scandium cobalt phosphide ScCoP (Pnma), (010) face, 3.7 Å thick by DFT-PBEsol => electron affinity 3.4 eV
ZrBr2I2 (P-1), Ta substituting for Zr, 1 in 6 by r²SCAN+rVV10 => net spin moment of the cell 1 μB, largest spin moment on one atom 0.636 μB
calcium ruthenium oxide Ca<sub>2</sub>Ru<sub>2</sub>O<sub>7</sub> (Imma) by DFT-PBEsol (remark: doubtful) => density of states within about 0.4 eV of the Fermi level 0.496 states/eV per atom, spin polarisation near the Fermi level 7.02 %, largest spin moment on one atom 0.977 μB
Mn-Co compound MnCo<sub>3</sub> (I4/mmm), (100) face, 5.2 Å thick by DFT-PBEsol => surface energy 3.2 J/m²
C<sub>2</sub>LiO<sub>6</sub>Sc (R-3) by hybrid DFT (HSE06) => lattice constant a 4.728 Å, lattice constant c 15.46 Å
Mg-La-Cu-Zn compound MgLa<sub>2</sub>Cu<sub>3</sub>Zn<sub>4</sub> (P-4m2), neutral Cu<sub>Zn</sub> (site 1 of 3), 40-atom supercell by DFT (LDA) => density of states within about 0.4 eV of the Fermi level 0.706 states/eV per atom
Nb-W-Mo compound NbWMo<sub>4</sub> (Cmm2), (100) face, 4.7 Å thick by mBEEF => density of states within about 0.2 eV of the Fermi level 1.032 states/eV per atom
cobalt osmium fluoride CoOsF<sub>6</sub> (R-3), (11-20) face, 10.4 Å thick by r²SCAN+rVV10 => calculated band gap 0.5 eV
Fe2Ga2S5 (P63/mmc), sheet, 1 layer by HISS (remark: not the ground state; doubtful) => calculated band gap 2.1 eV
Si (P21/m), (010) surface, 11.5 Å film, hydrogen-capped by revTPSS (remark: doubtful: it includes the strain energy of another functional's geometry) => surface energy relative to the bulk and H2 molecules 0.043 J/m²
(11-20) Ga<sub>4</sub>N<sub>3</sub>P surface (R3m), 8.3 Å thick by PET-OMat-S (machine-learned potential) => surface energy 0.8 J/m²
Mg-Pd-Ga compound Mg<sub>3</sub>Pd<sub>3</sub>Ga<sub>2</sub> (Cmcm), (001) face, 13.1 Å thick by DFT (r2SCAN) => work function 4.3 eV
Mg3V2O8 (Cmce), Pt substituting for Mg (site 1 of 2), 1 in 6 by DFT-PBEsol => lattice constant a 6.164 Å, lattice constant b 11.51 Å, lattice constant c 8.234 Å, mean distance from the doped site to its 6 nearest neighbours 2.133 Å, change in volume per atom 1.951 %
Z phase (CrNNb), neutral v<sub>Nb</sub>, 24-atom supercell by HSE12s => density of states within about 0.4 eV of the Fermi level 0.297 states/eV per atom
scandium indium aluminum nitride Sc<sub>4</sub>In<sub>3</sub>AlN<sub>8</sub> (R3m), neutral v<sub>Sc</sub> (site 2 of 4), 48-atom supercell by r²SCAN+D3(BJ) (remark: doubtful: the moment doesn't fit the electron count, so bands are partly filled on this k-mesh) => calculated widest gap near the Fermi level 1.735 eV, calculated gap between filled and empty levels 0.000 eV
Fe-Co-Ni compound FeCoNi<sub>2</sub> (P-3m1), (11-20) face, 6.2 Å thick by optB88-vdW (remark: doubtful: it includes the strain energy of another functional's geometry) => surface energy 2.7 J/m²
titanium zinc germanide Ti<sub>2</sub>ZnGe<sub>3</sub> (Amm2), (010) face, 7.3 Å thick by hybrid DFT (HSE06) (remark: doubtful: it includes the strain energy of another functional's geometry) => surface energy 2.0 J/m²
Be3ZnTe3S (R3m) by PET-MAD-S 1.6 (machine-learned potential) => bulk modulus 60 GPa
SrPd2InSn (P4/nmm), (100) surface, 7.0 Å film by DFT (r2SCAN) => density of states within about 0.2 eV of the Fermi level 0.530 states/eV per atom
Cu2O (Cmcm), (110) surface, 13.1 Å film by r²SCAN+rVV10 => ionization potential 5.5 eV [experiment: Cu2O (Pn-3m): ionisation energy = 5.15 eV (photoemission threshold)]
Cd5S3Se2 (Immm), (100) surface, 7.7 Å film by DFT (r2SCAN) => electron affinity 4.8 eV
ClHNiO (Cm), Au<sub>Ni</sub>, 1 out of 9 by BEEF-vdW (remark: doubtful: the moment doesn't fit the electron count, so bands are partly filled on this k-mesh) => calculated widest gap near the Fermi level 0.626 eV, calculated gap between filled and empty levels 0.000 eV
Sc-Rh-Co-In compound ScRhCoIn (F-43m), (110) face, 6.6 Å thick by MVS => work function 4.1 eV
Sc3Pt2, (10-10) film, about 12 Å thick, with Pd for the outermost Pt by HSE12s => density of states within about 0.2 eV of the Fermi level 0.575 states/eV per atom
Au3Sn2Ge2 (C2/m) by PET-OMat-S (machine-learned potential) => volume 22 Å³ per atom
calcium lanthanum selenide Ca<sub>3</sub>La<sub>5</sub>Se<sub>8</sub> (R-3m) by OFR2 => density of states within about 0.4 eV of the Fermi level 0.496 states/eV per atom
beryllium cadmium telluride BeCd<sub>3</sub>Te<sub>4</sub> (P-43m) by hybrid DFT (HSE06) => calculated widest gap near the Fermi level 2.024 eV, calculated gap between filled and empty levels 2.024 eV
AsCdSbSn (R3m) by DFT-PBEsol => density of states within about 0.2 eV of the Fermi level 0.082 states/eV per atom, shear modulus (Hill average) 16.88 GPa, Young's modulus (Hill average) 45.03 GPa, elastic constant C11 79.29 GPa, elastic constant C12 41.20 GPa, elastic constant C13 23.92 GPa
magnesium silver aluminum telluride Mg<sub>2</sub>AgAlTe<sub>4</sub> (I-42m), Ti<sub>Al</sub>, 1 out of 5 by DFT-PBEsol => net spin moment of the cell 1 μB, largest spin moment on one atom 0.887 μB
NiGeO3 (R-3) by PET-OMat-S (machine-learned potential) (remark: without LO-TO splitting) => top optical phonon 661 cm⁻¹
PdCuZnAl, (110) film, about 11 Å thick, with Ga for the outermost Al by DFT (LDA) (remark: doubtful) => density of states within about 0.2 eV of the Fermi level 0.309 states/eV per atom
gold silicide Au<sub>4</sub>Si, (110) surface slab, thickness t ≈ 8 Å by DFT (r2SCAN) (remark: doubtful) => density of states within about 0.2 eV of the Fermi level 0.205 states/eV per atom